Crystal  System  Method  Remark  Saddle-point energy with respect to the gaseous reactant [eV]
N2H4* → NH2NH* + H* on Cp-precovered Mo(321) (2.4 Cp/nm²)  1.67 nm² cell  rev-vdW-DF2  this method missed its lab check on clean surfaces' barriers; the layer has a lower arrangement that the search missed; any barrier to entering the layer is left out  -1.10